When Hg2OF2 [C2/m, monoclinic] is calculated with HSE06, the atomic volume is 16.4 Å3/atom.

When the (10-1) surface of Ca2ScTaO6 [P21/c] is calculated with r²SCAN, the surface energy γ is 1.37 J/m².

When Ag16HgCd7Si8S32 [Cm] is calculated with r2SCANh, the calculated band gap in the presence of spin-orbit coupling is 2.07 eV, the mass density is 4.62 g/cc and the energy relative to the most stable decomposition products is 0 meV atom⁻¹.

We ran r²SCAN on the (110) K2MgGeTe4 surface [I-42m, tetragonal] (remark: on (110), C next to Ge, H to Te) and found that its r2SCAN dissociative adsorption energy of CH4 (adjacent fragments) is 1.31 eV.

When the (110) CdAsP surface [Pna21, orthorhombic] is calculated with r²SCAN, the surface energy γ is 0.49 J/m².

When SrAg2SiS4 [I222] is calculated with a search for surface states (r2SCAN+rVV10) (remark: may differ on a face or cut of like energy), the calculated intrusion of empty surface bands into the bulk gap is 0.02 eV, the calculated intrusion of filled surface bands into the bulk gap is 0.00 eV and the calculated energy range of the band gap covered by surface states is 0.02 eV.

We ran the study of a defect (r2SCAN, against HSE06's band edges, with one trapped carrier's self-interaction removed) on In on Si's site in Zn2SiO4 [R-3] and found that its defect formation energy for a midgap Fermi level, minimized over the allowed atomic chemical potentials is 2.69 eV.

When MoNiSi [Pnma] is calculated with r²SCAN, the mass density is 8.06 g/cc, the energy relative to the most stable decomposition products is 29 meV atom⁻¹, the E_coh per atom is 5.45 eV atom⁻¹ and the density of states at the Fermi energy is 0.54 per eV per atom.

When the (010) LiMo2O4 surface [Imma, orthorhombic] is calculated with r2SCAN+U (remark: with the H2O split), the adsorption energy for H2O bound to a cationic metal or metalloid centre is -2.02 eV.

When Y3Zn7Ga4 [C2/m] is calculated with MS2, the magnetic moment per atom is 0.00 μB/atom.

When GaMoO2 [P2/c, monoclinic] is calculated with r²SCAN, the mass density is 7.10 g/cc, the energy relative to the most stable decomposition products is 257 meV atom⁻¹, the E_coh per atom is 4.97 eV atom⁻¹ and the density of states at the Fermi energy is 0.23 per eV per atom.

When CaSnGeO5 [P-1, triclinic] is calculated with r²SCAN, the ΔH_f is -2.30 eV atom⁻¹.

When a Ge substitutional on P in Cu3PSe2S2 [Pmn21, orthorhombic] is calculated with the study of a defect (r2SCAN, against HSE06's band edges), the defect formation energy for a midgap Fermi level, minimized over the allowed atomic chemical potentials is 0.09 eV.

We ran r²SCAN on the (101) Ni7Ge4 surface [Imm2, orthorhombic] (non-spin-polarized) and found that its surface energy γ is 1.60 J/m².

We ran the study of a defect (r2SCAN+rVV10, against HSE06's band edges) on an interstitial Cl atom in CuCd2GaSe4 [I-42m, tetragonal] and found that its defect formation energy for a midgap Fermi level, minimized over the allowed atomic chemical potentials is 2.04 eV and its formation energy of the interstitial with the Fermi level at midgap, referenced to the pure element is 0.58 eV.

When carlfriesite (CaTe3O8) is calculated with HSE06, the calculated smallest direct gap is 3.72 eV.